Simulation summary

Calculations on YMg4 intermetallic (I4/m) with r2SCAN yield a ρλ product along the least favorable axis of 19.0 ×10⁻¹⁶ Ω m².
Calculations on Sc2In intermetallic (P-62m) with r2SCAN yield a ρλ product along the least favorable axis of 62.4 ×10⁻¹⁶ Ω m² and a transport spin polarisation of 37 %.
With r2SCAN, we obtain for niobium palladium arsenide (Nb5Pd4As4) (I4/m) a ρλ product along the least favorable axis of 29.5 ×10⁻¹⁶ Ω m².
With r2SCAN+rVV10, we obtain for InSnBi2 intermetallic (P4/mmm) a ρλ product along the least favorable axis of 9.01 ×10⁻¹⁶ Ω m².
Calculations on HfZrCo2 intermetallic (P4/mmm) with r2SCAN yield a ρλ product along the least favorable axis of 13.8 ×10⁻¹⁶ Ω m² and a transport spin polarisation of 51 %.
With r2SCAN+rVV10, we obtain for rhodium indium antimonide (RhIn6Sb2) (P-62m) a ρλ product along the least favorable axis of 19.1 ×10⁻¹⁶ Ω m².
Calculations on B2C2Ce (P4/mbm) with r2SCAN yield a ρλ product along the least favorable axis of 26.7 ×10⁻¹⁶ Ω m².
With r2SCAN, we obtain for La2Au12Al7 intermetallic (P-6) a ρλ product along the least favorable axis of 28.0 ×10⁻¹⁶ Ω m².
Calculations on barium rhodium germanide (BaRh3Ge6) (Cmcm) with r2SCAN yield a ρλ product along the least favorable axis of 95.7 ×10⁻¹⁶ Ω m².
Calculations on Ca5Al2Sn5 intermetallic (C2/m) with r2SCAN yield a ρλ product along the least favorable axis of 114 ×10⁻¹⁶ Ω m².
Calculations on Sr3Mg4Au4 intermetallic (Immm) with r2SCAN yield a ρλ product along the least favorable axis of 28.9 ×10⁻¹⁶ Ω m².
With r2SCAN, we obtain for Zr2Co2Ir2ZnAl (P-4m2) a ρλ product along the least favorable axis of 19.4 ×10⁻¹⁶ Ω m².
With r2SCAN, we obtain for ScNiIr2 intermetallic (P4/mmm) a ρλ product along the least favorable axis of 9.91 ×10⁻¹⁶ Ω m².
Calculations on Ba2MgAu3Sn4 intermetallic (P-4m2) with r2SCAN yield a ρλ product along the least favorable axis of 44.6 ×10⁻¹⁶ Ω m².
With r2SCAN, we obtain for Sb2Sc3Se (Immm) a ρλ product along the least favorable axis of 23.0 ×10⁻¹⁶ Ω m².
Calculations on MgTi3 intermetallic (P-6m2) with r2SCAN yield a ρλ product along the least favorable axis of 33.3 ×10⁻¹⁶ Ω m².
With r2SCAN, we obtain for yttrium zirconium silicide (Y2Zr3Si4) (P21/c) a ρλ product along the least favorable axis of 31.5 ×10⁻¹⁶ Ω m².
With r2SCAN, we obtain for Y4Mg3Cu2 intermetallic (C2/m) a ρλ product along the least favorable axis of 33.4 ×10⁻¹⁶ Ω m².
With r2SCAN, we obtain for calcium silver gallium germanide (Ca3AgGa3Ge2) (P-62m) a ρλ product along the least favorable axis of 36.9 ×10⁻¹⁶ Ω m².
With r2SCAN, we obtain for Ce5AgSn3 (P63/mcm) a ρλ product along the least favorable axis of 107 ×10⁻¹⁶ Ω m² and a transport spin polarisation of 67 %.
With r2SCAN, we obtain for GdCuGa3 (I4mm) a ρλ product along the least favorable axis of 29.7 ×10⁻¹⁶ Ω m².
With r2SCAN, we obtain for Ti5Mn2Ga intermetallic (I4/mmm) a ρλ product along the least favorable axis of 27.8 ×10⁻¹⁶ Ω m² and a transport spin polarisation of 9 %.
Calculations on Nb4AuC2As (P-6m2) with r2SCAN yield a ρλ product along the least favorable axis of 31.5 ×10⁻¹⁶ Ω m².
Calculations on SrMgZn11 intermetallic (C2/m) with r2SCAN yield a ρλ product along the least favorable axis of 18.2 ×10⁻¹⁶ Ω m².